Simulation summary

## gaseous LaCl2(OEt), name: dichloro(ethoxo)lanthanum
PBE0-D3(BJ)//ωB97X-D3(BJ) results
remark: not checked against measurements
vertical ionisation energy (VIE): 9.67 eV
adiabatic ionization energy (AIE): 9.03 eV
vertical electron affinity: 0.98 eV
adiabatic electron affinity E$_{ea}$: 1.04 eV
VDE of the anion: 1.19 eV

## InGaZnO$_{4}$ (IGZO), recoiling O atom, layered, Ga/Zn-ordered structure, axes b < a < c, bonded to 3 In and 1 Zn, 182-atom cell at 0 K, kicked along [-0.12 -1 0.98], 48° from pointing at a bonded neighbour, on a line that passes 0.6 Å from the Ga atom 4.5 Å ahead
r2SCAN molecular dynamics results
maximum PKA displacement at a recoil energy of 11.9 eV: 2.22 Å
maximum PKA displacement at a recoil energy of 14.3 eV: 2.87 Å
maximum PKA displacement at a recoil energy of 17.2 eV: 4.89 Å

## AlN (aluminum nitride), aluminum on the nitrogen site (AlN), μ$_{tot}$(q = +2) = 2 μB, μ$_{tot}$(q = +1) = 3 μB
HISS results
total mass-weighted distortion ΔQ (+2/+1): 3.89 amu^½ Å
maximum atomic displacement between charge states +2 and +1: 0.48 Å

## one additional O atom incorporated in an amorphous Ta$_{50}$Si$_{20}$N$_{30}$ matrix, one supercell, highest-energy transition state of the easiest percolating path, with Ta atoms at 1.96, 1.96 and 1.97 Å, ZPE not included
DFT-r2SCAN results
remark: not checked against measurements; the glass itself settled at a site, which makes this unsure; a site's energy may be too low, if the glass itself settled; a most stable site has a host atom moved to another place, and a lower one may have been missed; for H in metallic glasses such barriers are mostly above the measured ones; a learned potential made the glass
diffusion activation energy: 2.72 eV

## La$_{2}$O$_{3}$(0001) (hexagonal, hydroxylated, 10.0 OH/nm²), C atom (in C2H3O2; bonded to 2 O and C) of the adsorbed product of the step OH* + AcOH → OAc* + H2O, surface concentration Γ = 0.83 nm⁻²
HSE06 ΔSCF on r2SCAN+rVV10 geometries results
remark: its lab check passed, but had no case like this; one of several forms of this termination; the surface is metastable, as it has a lower form; the product may have lower forms; a little less sure, as it converged slowly
C 1s core ionization energy (relative to the vacuum level of the surface with no adsorbate, calibrated using one experimental peak): 292.87 eV

## beta-silicon nitride, nitrogen-site sulfur (SN), charge -3, C1 but nearly Cs symmetry, atom: the defect's S, with 2 Si and 1 N as neighbours
PBEsol at r2SCAN's lattice results
ω$_{E}$ (stiffest axis, all other atoms clamped): 391 cm⁻¹

## transition state of the gas-phase abstraction Rh(MeCp)(chd) + H → Rh(cyclo[CH2CHCHCHCHCH])(MeCp) + H2, doublet path; chd: 1,3-cyclohexadiene
ωB97X-D3(BJ) results
imaginary-mode wavenumber (magnitude): 1228 cm⁻¹
Hirshfeld group charge Q of the atoms originating from the first reactant: 0.05 e
summed atomic spin populations Σρ_spin of the reactant 1 fragment: 0.48

## silicon-rich amorphous SiN:H network in which H makes up 13% of the atoms (Si$_{52}$N$_{56}$H$_{16}$ cell), reaction Si-H + NH3 → Si-NH2 + H2 of one molecule with one Si-H bond, at one 1.48 Å bond picked as typical, with the attacked Si bonded to H at 1.48, N at 1.75, N at 1.77 and Si at 2.41 Å, and the leaving H to 1 Si
PBE0-D3(BJ) on r2SCAN+rVV10 geometries results
remark: the same calculation in r2SCAN+rVV10 missed its lab check on reaction energies; the glass is a bond-switching model; other bonds change too
E(reacted glass) + E(gas-phase by-product) − E(pristine glass) − E(gas-phase reactant): -0.37 eV

## fluorinated β-Ga2O3(010), with 11.6 F per nm², ligand transfer F* + BCl3 → Cl* + BFCl2, which hands Cl to a top Ga atom (originally bonded to 3 F and 2 O), 1.37 nm² cell
HSE06-D3(BJ)//r2SCAN+rVV10 results
remark: not checked against measurements; the surface is metastable, as it has a lower form
adsorption energy before reaction (negative if bound): -1.49 eV

## polar orthorhombic (Pca21) HfO2 with Al on 3.12% of the cation sites, Sc on 3.12% of the cation sites and compensating vacancies on 1.56% of the O sites, stress-free, one quasi-random Hf30AlScO63 cell, single domain, axis 1 the long one and 3 along the polarization as counted from fluorite
DFT-HSE06 results
remark: not checked against measurements
elastic stiffness constant C$_{44}$: 94 GPa
elastic stiffness constant C$_{55}$: 76 GPa
elastic stiffness constant C$_{66}$: 122 GPa

## a-InGaZnO (In:Ga:Zn = 4:1:1), O atom (bonded to 3 In and 1 Ga; 3.37 Å from the defect) at an O vacancy (charge +2; the missing O was bonded to 3 In; nearest metals In at 2.3 Å, In at 2.4 Å, In at 2.8 Å, In at 3.6 Å and In at 3.6 Å)
DFT-r2SCAN results
remark: not checked against measurements; a learned potential made the glass; includes a lasting rearrangement of the glass; without the cell's charged background, about 0.2 eV higher per unit of positive charge; with the core hole its sign may differ
O 1s XPS binding energy shift (initial-state approximation) referenced to the mean of all O sites in the defect-free film: 0.37 eV
O 1s binding energy shift without final-state effects, relative to the same atom in the absence of the defect: 0.12 eV

## amorphous In-Zn oxide (In:Zn = 1:2), O atom (bonded to 1 In and 3 Zn; 3.84 Å from the defect) at an O vacancy (charge +2; the missing O was bonded to 1 In and 3 Zn; nearest metals Zn at 2.3 Å, In at 2.4 Å, Zn at 2.8 Å, Zn at 2.9 Å and Zn at 3.0 Å)
HSE06 on r2SCAN geometries results
remark: such values missed their lab check; a learned potential made the glass; the sign means little, as η is near 1
C_Q(¹⁷O): -1.32 MHz